When C4H15B11Br6Pb (P-1) is calculated with rVV10, the calculated minimum direct energy gap is 3.490 eV.
We ran r2SCAN meta-GGA on ScTiPbN (P-3m1) and found that its density is 7.997 g/cc, its mean nearest-neighbor separation is 2.393 angstrom, its lattice parameter a is 3.269 angstrom, its c lattice constant is 14.09 angstrom and its mean distance d_avg of the 12 nearest atoms from the Pb site is 3.179 angstrom.
When Ta2HgBr6 (C2/m) is calculated with SOGGA (remark: doubtful: it includes the strain energy of another functional's geometry), the heat of formation is -0.81 eV per atom.
We ran TASK on TiMoGe (Pnma) (-1% [010] uniaxial strain) and found that its near-Fermi-level density of states (DOS, window half-width ≈ 0.4 eV) is 0.470 states/eV per atom.
When BaSrAu3Pb4As (Pmm2) is calculated with r²SCAN+SOC, the average volume per atom is 28.4 Å3/atom.
When Ni3Bi (I4/mmm) is calculated with r2SCAN meta-GGA (remark: without LO-TO splitting), the highest Γ-point phonon frequency is 216 cm⁻¹.
We ran DFT (PBEsol) on Pd3Ag2Sn (Cmmm) and found that its near-Fermi-level density of states (DOS, window half-width ≈ 0.2 eV) is 0.279 states/eV per atom, its shear modulus (VRH average) is 50.80 GPa, its VRH Young's modulus is 137.2 GPa, its Voigt-Reuss-Hill Poisson ratio ν_VRH is 0.350, its aggregate compressional wave velocity VP is 4.421 km s⁻¹ and its transverse elastic wave velocity in the polycrystal is 2.123 km s⁻¹.
When Ti4CoO8 (C2/m) is calculated with r2SCAN meta-GGA, the near-Fermi-level density of states (DOS, window half-width ≈ 0.4 eV) is 0.428 states/eV per atom, the near-EF spin polarization is -73.68 % and the highest spin magnetic moment among all atomic sites is 2.149 μB.
We ran HSE06 hybrid DFT on MnAuSe4 (P2/m) (ferromagnetic alignment) and found that its magnetization M is 0.56 μ_B/atom.
When CaInCl3 (R3m) is calculated with HSE06 hybrid DFT, the calculated minimum direct energy gap is 4.740 eV, the shear modulus (VRH average) is 10.14 GPa, the VRH Young's modulus is 26.13 GPa, the C11 is 35.64 GPa, the C12 is 14.43 GPa and the C13 is 14.84 GPa.
Experiment gives unstrained SnO (P4/nmm) a band gap of 0.7 eV. We ran LDA+SOC on α-SnO (P4/nmm) (+2.4% uniaxial strain along [110]) and found that its calculated energy gap is 0.16 eV.
When Cu2CdSiTe4 (Ama2) (+2.25% shear strain between [100] and [010]) is calculated with r²SCAN0, the calculated minimum direct energy gap is 2.065 eV.
When La2CoAg (R-3m) is calculated with PET-OMat-S (machine-learned potential) (remark: without LO-TO splitting), the highest Γ-point phonon frequency is 141 cm⁻¹.
When C8H10N2Se6 (P1) is calculated with rVV10, the average volume per atom is 13.7 Å3/atom.
We ran DFT (PBEsol) on Sr2ZrSnO6 (C2/m) (remark: without LO-TO splitting) and found that its highest Γ-point phonon frequency is 767 cm⁻¹.
As measured, GaSb0.25As0.75 (alloy, F-43m) has a band gap of 1.08 eV (film, 300 K, photoemission). We ran PBEsol+D3(BJ) on ordered GaSb0.25As0.75 (Pm) and found that its calculated energy gap is 0.00 eV.